Crystal & Space group & Method & Remark & Formation energy per atom [eV atom⁻¹] \\
\hline
AlB3P4 & C2/m & DFT (LDA) & doubtful: it includes the strain energy of another functional's geometry & 0.07 \\